{"formula": "a shorted capacitor of polar (Pca21) Hf0.5Zr0.5O2 (111) between Re(0001) electrodes", "case": "6 cation planes thick, ordered alloy, hcp Re strained to fit the film, abrupt single-domain model, polarization counted from cubic fluorite, at the interface that the polarization points away from", "xc": "r2SCAN+rVV10", "remark": "not checked against measurements", "areal density of contacts from the film's Zr to the electrode's Re [per nm²]": 15.5, "shortest length of contacts from the film's Zr to the electrode's Re [Å]": 3.13, "mean length of contacts from the film's Zr to the electrode's Re [Å]": 3.45}